Computed values

According to rev-vdW-DF2, the C_Al defect in the topmost plane of the Al-terminated (100) surface of NiAl (relaxed C position: off-site) has a height of C above the clean surface's top atoms of 0.57 Å, a displacement of C from the lattice site of 2.39 Å, a distance from C to the nearest Al of 1.95 Å, a distance from C to the nearest Ni of 2.13 Å, a Bader charge of C of -2.20 e and a largest displacement of a host atom of 0.30 Å.
According to rev-vdW-DF2, atomic carbon adsorbed on the aluminum-terminated (110) surface of Al3Ta (carbon coverage of 1.4 nm⁻², most stable position) has a height of C above the clean surface's top atoms of 0.20 Å, a distance from C to the nearest Al of 1.99 Å, a distance from C to the nearest Ta of 2.04 Å and a Bader charge of C of -2.33 e.